DFT results

bixbyite Al2O3 (Ia-3); PBE; formation energy -2.99 eV/atom; vs measured: Al2O3 (α (corundum), R-3c): formation enthalpy -1669.8 kJ/mol (298 K)